Computed values

Within DFT (r2SCAN), the (010) surface of Ta2NbTe6 (C2/m) (3.6 Å film) (remark: doubtful: it includes the strain energy of another functional's geometry) is found to have a γ_surf of 0.39 J m-2.